Calculated properties

Q: What does r²SCAN+rVV10 give for Fm$\bar{3}$m KCl(110) deposited on Fd$\bar{3}$m Si(110), lattice match 2?
A: The work of separation per unit area is 0.396 J/m2, the d$_{min}$ (film–substrate) is 2.27 Å and the interfacial dipole is -2.52 eV.